First-principles data

GeSiC [Imm2] (-2% biaxial strain in the (001) plane) was studied in PBEsol, where its calculated band-gap energy equals 0.00 eV.